{"formula": "α-cristobalite SiO2(101) surface with 4.9 single silanol groups per nm²", "case": "band of the antisymmetric deformation of CH3 bonded to Al (2 modes per cell) at the reacting site after the step O-SiMe3* + AlMe2(OiPr) → O-AlMe(OiPr)* + SiMe4 (earlier: SiMe3(NMe2) binds at O-H and loses NMe2 as HNMe2), slab model with a cell area of 1.6 nm²", "xc": "PBEsol", "remark": "not checked against measurements; the product may have lower forms", "infrared band strength per cell for out-of-plane polarisation [km/mol]": 0.3}